DFT results

According to r2SCAN, Ga at the Σ11 (332)[1-10] STGB in bcc Mo (solute swapped for a Mo atom 2.5 Å from the plane of the boundary, one per 0.93 nm² of boundary area) (remark: this method missed its lab check) has a ΔE_seg (bulk Mo substitutional reference, negative = exothermic segregation) of -0.20 eV.